Simulation summary

[PBEsol] GaNb3C2 (space group #194), constrained to the W3GaC2 lattice: N(E) within ~0.4 eV of EF = 0.281 states/eV per atom
[r2SCAN+rVV10] Rh4Y3CeP4 (space group #5) (remark: doubtful: the average over energy may be far from the value at the Fermi level itself, and can even change the other way): N(E) within ~0.4 eV of EF = 0.836 states/eV per atom
[PBEsol] ordered Ba0.5Sr0.5IrRh2In4 (space group #10): N(E) within ~0.4 eV of EF = 0.526 states/eV per atom
[r2SCAN] NiPt5 (space group #123), ferromagnetic: N(E) within ~0.4 eV of EF = 1.104 states/eV per atom, spin polarisation near the Fermi level = -24.14 %, highest spin moment of any atom = 1.074 μB
[PBEsol] MnLaNP (space group #129), ferromagnetic: N(E) within ~0.4 eV of EF = 0.445 states/eV per atom, spin polarisation near the Fermi level = -14.37 %, highest spin moment of any atom = 1.412 μB
[PBEsol] GaCo4Fe8Ge3 (space group #215): N(E) within ~0.4 eV of EF = 0.666 states/eV per atom, spin polarisation near the Fermi level = 2.96 %, G_VRH = 79.47 GPa, modulus of elasticity (Hill average) = 213.0 GPa, stiffness matrix element C11 = 265.3 GPa, stiffness matrix element C12 = 200.6 GPa
[PBEsol] ordered Zr5Mo0.5W0.5 (space group #2): N(E) within ~0.4 eV of EF = 1.323 states/eV per atom
[MN15-L] TiPt3TeSe7 (space group #156), under 1 GPa: N(E) within ~0.4 eV of EF = 0.314 states/eV per atom